Simulation summary

| formula | symmetry | case | functional | result |
|---|---|---|---|---|
| W₇Ni | Im3̄m | - | EAM (force field) | modulus of rigidity (Hill average) 140.7 GPa; Young's modulus E in the Hill approximation 359.3 GPa; c11 438.7 GPa; c12 183.1 GPa; c44 150.0 GPa; ν (Hill average) 0.277 |
| Tl2ZnF4 | I4/mmm | -2% biaxial strain in the (001) plane | HSEsol | absorption edge at α = 10 μm⁻¹ 4.872 eV; optical reflectivity at a wavelength of 589 nm 9.304 %; n(589 nm) 1.878; optical constant k at λ = 589 nm 0.000; n(193 nm) 1.814; optical constant k at λ = 193 nm 1.119 |